Calculated properties

decomposition of chemisorbed or physisorbed TiNCl₃ to surface-bound TiNCl₂ and Cl on N/Ti-terminated TiN(100); optB88-vdW//rev-vdW-DF2 (remark: the same calculation in rev-vdW-DF2 missed its lab check); activation energy (Ea) relative to the adsorbed reactant state: 0.65 eV
CH₂NH* on Al-terminated RuAl(100); r²SCAN+rVV10//rev-vdW-DF2 (remark: the same calculation in rev-vdW-DF2 missed its lab check on binding energies); free energy of adsorption with harmonic vibrational contributions at 200 °C and 10 Pa: -0.38 eV; free energy of adsorption with harmonic vibrational contributions at 300 °C and 10 Pa: -0.11 eV; free energy of adsorption with harmonic vibrational contributions at 400 °C and 10 Pa: 0.16 eV
LaOs2 (P63/mmc), r2SCAN structure; r²SCAN + Boltzmann transport with a constant mean free path (remark: this method missed its lab check; a component's sign depends on the scattering that is assumed; the bands' parts of the mean Hall coefficient nearly cancel, so unequal scattering could change even its sign); ordinary RH (B ∥ a, B → 0, 295 K): -0.135 ×10⁻¹⁰ m³/C; ordinary part of the weak-field Hall coefficient at 295 K for H//c (RH < 0 if electron-like): -0.902 ×10⁻¹⁰ m³/C; orientationally averaged weak-field ordinary Hall coefficient at 295 K: -0.391 ×10⁻¹⁰ m³/C
transition state of the gas-phase reaction Si(CH3)2(N(CH3)2)2 + SiF(OH)(OSiH3)2 → Si(CH3)2(N(CH3)2)(OSiF(OSiH3)2) + HN(CH3)2, singlet path; second reactant: a molecular model of a silanol beside a fluoride; surface modeled: silica; ωB97X-D3(BJ); absolute value of the imaginary frequency: 88 1/cm; Hirshfeld group charge Q of the atoms originating from the first reactant: 0.39 e
reaction Ru(cyclo[C(C(CH3)2)CHCHC(CH3)CHCH])(tmm)* → Ru(tmm)* + cyclo[C(C(CH3)2)CHCHC(CH3)CHCH]* on Ru(0001), tmm: trimethylenemethane; harmonic transition-state theory on optB88-vdW//rev-vdW-DF2 (remark: the same calculation in rev-vdW-DF2 missed its lab check on barriers); log10 of the forward rate constant in s⁻¹ at 200 °C: 4.0; log10 of the forward rate constant in s⁻¹ at 300 °C: 5.4; log10 of the forward rate constant in s⁻¹ at 400 °C: 6.4; log10 kb (s⁻¹ per site, unit coverages) at 300 °C: 1.9
bare Ru(0001) versus amorphous InGaZnO4 with 6.9 OH per nm², initial uptake of tricarbonyl(trimethylenemethane)ruthenium after the inhibitor (dimethylamino)trimethylsilane (100 Pa; a full layer wherever it stays), precursor at 10 Pa; transition-state theory on optB88-vdW//r²SCAN+rVV10 (no better than guessing on published processes) (remark: r2SCAN+rVV10 missed its lab check on sticking probabilities; first steps on ideal surfaces, not a film's selectivity; one patch of a glass that a learned potential made; the slab has a lower form; this approach missed its lab check on selectivity; uptake on InGaZnO4 is rough; uptake on Ru(0001) is rough); log10 of the relative uptake rate on Ru(0001) versus InGaZnO₄ at 150 °C: 23.2; log10 of the relative uptake rate on Ru(0001) versus InGaZnO₄ at 250 °C: 18.6; log10 of the relative uptake rate on Ru(0001) versus InGaZnO₄ at 350 °C: 15.5
rearranged, initially bare β-Ga₂O₃(010) with 7.3 O/nm² each replaced by 2 Cl, removal of one surface atom as GaCl3(g), periodic surface cell, 1.37 nm² in area; HSE06//r²SCAN+rVV10 (remark: not checked against measurements; a rebuilt layer, which a real surface needn't reach; an upper bound); removal energy at the easiest site found, with any ligands taken from the surface: 0.61 eV
the gas-phase dissociative ionization e⁻ + GaH2(OMe) → GaH2 + OCH3⁺ (rearranged) + 2 e⁻; r²SCAN-D4//ωB97X-D3(BJ) (remark: not checked against measurements); 0 K thermochemical threshold energy: 11.24 eV
the aqueous cleavage of the Ge-Ge bond of Ge(GeH3)(OH)2-GeH3 (a cluster model of germanium) by HF with H3O⁺, 3 further explicit waters, etchant at 1 mol/L, its parts already together, associative path; ωB97M-V/SMD//B3LYP-D4 (remark: this method missed its lab check); Gibbs free energy of the reactant complex relative to the separated reactants at 25 °C: 2.7 kJ/mol; relative Gibbs free energy of TS1 (Ge-F bond forming and 2 H transfers, 25 °C, separated reactants set to zero): 27.0 kJ/mol; Gibbs free energy at 25 °C of adduct intermediate Int1 referenced to the infinitely separated reactants: -1.0 kJ/mol; Gibbs free energy of TS2 (Ge–Ge cleavage with 2 H transfers) relative to the separated reactants at 25 °C: 140.1 kJ/mol; ΔG(IM2) relative to isolated reactants (bond cleaved, new group on central atom, T = 25 °C): 136.3 kJ/mol; free energy of the product complex with respect to the isolated reactants at 25 °C: -12.8 kJ/mol
amorphous In-Ga-Zn oxide (In:Ga:Zn = 3:1:2), In atom (bonded to 6 O; 2.75 Å from the defect) at interstitial H (charge +1; as a hydroxyl; nearest metals In at 2.4 Å, In at 2.6 Å, In at 2.8 Å, In at 2.9 Å and In at 3.4 Å); LAK on r²SCAN geometries (remark: such values missed their lab check, which had only other elements; a learned potential made the glass); ¹¹⁵In nuclear quadrupole coupling constant (C_Q): -290 MHz
removal of one neutral oxygen atom from WO₂I⁺ in vacuum to leave WOI⁺; ωB97M-V//ωB97X-D3(BJ) (remark: not checked against measurements); energy of dissociation at 0 K: 5.98 eV
amorphous Si₄₆N₃₂C₂₆H₂₈ (SiCN:H, [H] = 21 at.%), one N2 molecule, site: one cell's bottleneck, ring: 8 Si, 4 C, 4 N, center to nearest atom of undisturbed glass: 1.53 Å, shortest contact: N–H 1.92 Å; r²SCAN on r²SCAN+rVV10 geometries (remark: not checked against measurements; the glass is a bond-switching model; for the intact gas, which may also react with the glass); activation energy for permeation, from the gas phase to the top of the easiest path through the glass: 1.92 eV; ETS − E_min for diffusion (TS: highest point of the easiest path through the glass, min: lowest-energy site): 1.95 eV
polar Pca2₁ phase of ZrO₂ with 3.12 cat.% Mg and compensating vacancies on 1.56% of O sites, (111)-oriented film, ε = -1% (biaxial), one Zr₃₁MgO₆₃ special quasirandom structure, monodomain, x1 along the long cell axis, x3 along P referenced to fluorite; LDA (remark: not checked against measurements); piezoelectric charge constant d33,f of a clamped film, perpendicular to the film plane: -2.31 pm/V
gas-phase reaction ZrCl4 + H2O → ZrCl3(OH) + HCl; transition-state theory on CCSD(T)//PBE0-D3(BJ) (remark: not checked against measurements; the barrier from the reactants' complex may be much higher); log10(k′/s⁻¹), with k′ the pseudo-first-order rate constant at 100 Pa co-reactant and 200 °C: 1.3; log10(k′/s⁻¹), with k′ the pseudo-first-order rate constant at 100 Pa co-reactant and 300 °C: 1.7; log10(k′/s⁻¹), with k′ the pseudo-first-order rate constant at 100 Pa co-reactant and 400 °C: 2.0
gaseous SiH3(NSi2H6), name: trisilylamine (TSA); ωB97M-V//ωB97X-D3(BJ); N 2p character of the vertically ionized orbital: 62 %; H 1s character of the vertically ionized orbital: 34 %; RMS radius of the vertically ionized orbital: 1.9 Å
polar orthorhombic (Pca21) HfO2 with Pb on 3.12% of the cation sites and compensating vacancies on 1.56% of the O sites, stress-free, one quasi-random Hf31PbO63 cell, uniform polarization reversal with the polar and spacer layers swapping roles; r²SCAN+rVV10 (remark: not checked against measurements; another path to the same state is lower); polarisation switching barrier: 96.7 meV per formula unit